Formula; System; Method; Remark; Result
gas-phase reaction WCp2H2 + NH3 → WCp2H(NH2) + H2; -; r²SCAN-D4//PBE0-D3(BJ); not checked against measurements; enthalpy change of the reaction at 298 K 59.3 kJ/mol
the gas-phase reaction SbH2(NH2) → SbH + NH3; -; CCSD(T)//PBE0-D3(BJ); not checked against measurements; enthalpy change of the reaction at 298 K 62.5 kJ/mol
gas-phase reaction cyclo[C(CH3)CH2CH2CH2CH] → MeCpH + H2; MeCpH: 1-methylcyclopentadiene; r²SCAN+rVV10//PBE0-D3(BJ); not checked against measurements; molar reaction enthalpy at 298 K 102.5 kJ/mol
gas-phase reaction (CH3)2NNH2 → CH3NNH2 + CH3; -; optB88-vdW//PBE0-D3(BJ); not checked against measurements; molar reaction enthalpy at 298 K 248.6 kJ/mol
formation of Sc(SiBrCl₂)Br₂ from ScBr₃ and SiCl₂ via gas-phase insertion; -; r²SCAN-D4//ωB97X-D3(BJ); "the same calculation in ωB97M-V missed its lab check on transition metals' reaction enthalpies; the bond is only partly broken in the product"; ΔH of reaction at 298 K -102.5 kJ/mol
gas-phase reaction Al(NHMe)3 → AlH(NHMe)2 + HN=CH2; -; PBE0-D3(BJ); not checked against measurements; "enthalpy change of the reaction at 298 K 188.0 kJ/mol; reaction entropy at a temperature of 298 K and a pressure of 1 bar 159 J/(mol K)"
the gas-phase reaction AlH2(EtCp) → AlH + EtCpH; EtCpH: 1-ethylcyclopentadiene; ωB97M-V//PBE0-D3(BJ); not checked against measurements; molar reaction enthalpy at 298 K 202.5 kJ/mol
the gas-phase reaction WF6 + cyclo[NHSiH2NHSiH2] → W(NHSiH2NHSiH2F)F5; "second reactant: a molecular model of a silazane ring of two Si; surface modeled: silicon nitride"; PW6B95-D3(BJ)//ωB97X-D3(BJ); "not checked against measurements; a structure keeps a stray imaginary mode"; ΔH of reaction at 298 K -136.2 kJ/mol
gas-phase reaction Ga(NEt2)3 → GaH(NEt2)2 + EtN=CHMe; -; CCSD(T)//PBE0-D3(BJ); not checked against measurements; enthalpy change of the reaction at 298 K 92.0 kJ/mol
gas-phase reaction Cd(OEt)2 → Cd(OH)(OEt) + C2H4; -; r²SCAN-D4//PBE0-D3(BJ); not checked against measurements; enthalpy change of the reaction at 298 K 60.3 kJ/mol
exchange reaction MoOCl₃(g) + Al(CH₃)₃(g) → MoO(CH₃)Cl₂(g) + Al(CH₃)₂Cl(g); -; ωB97M-V//ωB97X-D3(BJ); not checked against measurements; "ΔH of reaction at 298 K -81.8 kJ/mol; ΔrG(100 °C, 1 bar) -81.6 kJ/mol; ΔrG(200 °C, 1 bar) -82.2 kJ/mol; ΔrG(300 °C, 1 bar) -82.9 kJ/mol; ΔrG(400 °C, 1 bar) -83.8 kJ/mol"
the gas-phase reaction Ta(OMe)5 + HF → TaF(OMe)4 + MeOH; -; ωB97M-V//PBE0-D3(BJ); not checked against measurements; "enthalpy change of the reaction at 298 K -46.4 kJ/mol; reaction free energy at 298 K and 1 bar -54 kJ/mol; reaction free energy at 500 K and 1 bar -59 kJ/mol; reaction free energy at 700 K and 1 bar -64 kJ/mol"